Relaxed structures from a DFT study of the aqueous cleavage of the Si-O bond of SiF3-OSn(OH)3 (a cluster model of a silicate of Sn) by F⁻; 3 further explicit waters

They can include metastable forms and fragments. Learned potentials proposed many of the starting structures.

The reactants' complex (4 F, 9 H, 7 O, 1 Si and 1 Sn atoms, charge -1, singlet), relaxed in B3LYP-D4 in a continuum of water:
22
pbc="F F F"
O 0.553 2.471 -1.76
Sn -0.238 1.304 -0.294
O 1.504 -0.075 -0.633
O -1.963 2.366 -0.175
O -0.917 -0.19 0.977
Si -0.503 -0.781 2.363
F 1.065 -0.978 2.596
F -0.983 0.09 3.615
F -1.14 -2.224 2.615
F -1.374 -2.26 -1.562
O 0.852 -2.573 -0.312
O -1.185 0.098 -1.789
O 0.773 2.084 1.293
H 1.43 2.149 -2.019
H 2.243 0.136 -0.038
H -1.91 3.003 0.553
H 1.224 2.904 1.037
H 1.306 -1.066 -0.506
H -0.851 0.286 -2.681
H -1.27 -0.994 -1.68
H -0.024 -2.554 -0.797
H 1.409 -3.195 -0.803

The products' complex (4 F, 9 H, 7 O, 1 Si and 1 Sn atoms, charge -1, singlet), relaxed in B3LYP-D4 in a continuum of water:
22
pbc="F F F"
O 0.398 3.344 0.493
Sn 0.408 1.639 -0.602
O 1.976 1.944 -1.86
O 1.4 0.436 0.73
O -1.44 0.929 0.552
Si -0.676 -2.74 1.153
F 0.18 -4.073 1.55
F 0.439 -2.483 -0.154
F -1.857 -2.902 0.03
F -1.786 -3.073 2.37
O -0.339 -1.258 1.799
O -0.958 2.425 -1.862
O 0.043 -0.342 -1.66
H 0.99 3.276 1.258
H 2.776 1.519 -1.512
H 1.797 0.971 1.436
H 0.579 -0.42 -2.467
H -1.271 0.117 1.091
H 0.423 -0.737 1.414
H -1.108 1.845 -2.624
H -2.208 0.735 -0.011
H 0.233 -1.154 -1.124

An intermediate (4 F, 9 H, 7 O, 1 Si and 1 Sn atoms, charge -1, singlet), relaxed in B3LYP-D4 in a continuum of water:
22
pbc="F F F"
O 0.711 -0.266 -2.235
Sn -0.779 -0.319 -0.837
O -2.158 -0.119 0.959
O -1.598 -2.134 -1.203
O 0.508 -1.081 0.498
Si 1.123 -0.844 1.974
F 2.733 -0.689 1.39
F -0.435 -0.942 2.76
F 1.594 -2.13 2.866
F 1.285 0.637 2.66
O 2.557 1.155 -0.757
O 0.011 1.677 -0.07
O -2.099 0.874 -1.805
H 0.413 0.172 -3.048
H -2.476 0.784 1.128
H -2.255 -2.079 -1.915
H -2.955 0.425 -1.893
H -1.657 -0.399 1.768
H -0.381 2.445 -0.518
H 0.994 1.706 -0.256
H 2.784 0.527 -0.043
H 2.081 0.6 -1.423

An intermediate (4 F, 9 H, 7 O, 1 Si and 1 Sn atoms, charge -1, singlet), relaxed in B3LYP-D4 in a continuum of water:
22
pbc="F F F"
O -2.654 -0.786 0.445
Sn -1.314 0.376 -0.517
O -1.97 2.133 0.243
O -2.109 0.458 -2.376
O 0.012 0.153 1.134
Si 1.732 -0.471 1.532
F 2.31 0.378 0.138
F 1.096 -1.301 2.868
F 3.306 -0.953 1.909
F 1.901 0.941 2.458
O 1.448 -1.856 0.484
O 0.479 1.469 -1.334
O -0.276 -1.387 -1.249
H -3.385 -1.018 -0.149
H -1.398 2.867 -0.033
H -2.66 1.252 -2.462
H 0.135 -1.277 -2.123
H 1.29 1.13 -0.867
H 1.173 -2.636 0.986
H 0.624 1.339 -2.287
H -0.222 0.843 1.775
H 0.484 -1.655 -0.573

An intermediate (4 F, 9 H, 7 O, 1 Si and 1 Sn atoms, charge -1, singlet), relaxed in B3LYP-D4 in a continuum of water:
22
pbc="F F F"
O 0.894 -1.02 -2.5
Sn 1.277 -0.102 -0.728
O 2.268 -1.685 0.056
O -0.127 1.572 -1.393
O -0.66 -0.856 -0.054
Si -2.014 -0.416 1.074
F -1.913 1.194 0.496
F -3.207 0.04 2.163
F -3.132 -0.841 -0.102
F -1.967 -1.972 1.722
O -0.725 0.095 2.314
O 1.317 0.812 1.125
O 2.8 1.091 -1.355
H 0.299 -0.485 -3.047
H 2.332 -2.402 -0.594
H 0.284 2.453 -1.377
H 2.99 0.924 -2.292
H 1.377 1.779 1.058
H 0.18 0.444 1.873
H -0.491 -0.615 2.934
H -0.9 -1.608 -0.616
H -0.884 1.598 -0.756

An intermediate (4 F, 9 H, 7 O, 1 Si and 1 Sn atoms, charge -1, singlet), relaxed in B3LYP-D4 in a continuum of water:
22
pbc="F F F"
O -0.411 -2.481 -0.2
Sn -0.971 -0.548 0.849
O 0.551 -0.949 2.109
O -2.177 -0.358 -0.761
O 0.721 0.363 -0.502
Si 1.324 0.275 -2.066
F 2.024 1.797 -1.921
F 2.79 -0.378 -2.363
F 0.445 0.786 -3.339
F 0.637 -1.274 -2.254
O 1.105 2.487 1.038
O -2.244 -1.614 2.006
O -1.23 1.341 1.609
H 0.037 -2.24 -1.046
H 1.391 -0.631 1.745
H -2.105 0.532 -1.14
H -1.961 1.802 1.167
H 1.743 2.329 1.75
H 0.222 2.208 1.406
H -3.129 -1.637 1.61
H 1.004 1.19 -0.006
H 0.232 -3.002 0.31

An intermediate (4 F, 9 H, 7 O, 1 Si and 1 Sn atoms, charge -1, singlet), relaxed in B3LYP-D4 in a continuum of water:
22
pbc="F F F"
O 1.967 -1.809 -0.905
Sn 0.403 -1.058 0.107
O -1.354 -0.329 1.24
O -0.928 -0.898 -1.683
O 0.908 0.864 -0.191
Si 0.169 2.11 -0.951
F -1.295 1.974 -0.001
F 1.491 2.459 -1.972
F 0.317 3.622 -0.324
F -0.383 -0.393 3.544
O -0.792 1.717 -2.288
O 1.383 -1.047 2.043
O -0.306 -2.911 0.404
H 2.537 -1.091 -1.222
H -1.103 -0.293 2.23
H -1.82 -1.269 -1.568
H -1.151 -2.891 0.88
H 2.134 -0.431 2.091
H -0.321 1.795 -3.132
H 0.683 -0.755 2.793
H -1.503 0.6 0.937
H -1.037 0.033 -2.032

A reactant or product on its own (3 F, 3 H, 4 O, 1 Si and 1 Sn atoms, singlet), relaxed in B3LYP-D4 in a continuum of water:
12
pbc="F F F"
O 2.213 0.956 -1.183
Sn 0.502 0.003 -1.011
O 0.722 -1.949 -1.141
O -1.029 0.568 -2.116
O 0.092 0.441 0.887
Si -0.738 0.092 2.177
F -1.473 1.366 2.779
F 0.172 -0.476 3.351
F -1.869 -0.999 1.928
H 2.603 0.844 -2.068
H -0.103 -2.384 -1.42
H -1.092 1.538 -2.183
